Simulation summary

[SevenNet-0 (machine-learned potential)] GeSb2S2Te2 in R3m, no. 160, 2D sheet, 1-layer (remark: doubtful: it includes the strain energy of another functional's geometry): formation enthalpy = -0.17 eV atom⁻¹
[PET-OMAD-S (machine-learned potential)] tantalum selenide TaSe2 in P63/mmc, no. 194, 2D sheet, 1-layer (remark: doubtful: it includes the strain energy of another functional's geometry): formation enthalpy = -0.82 eV atom⁻¹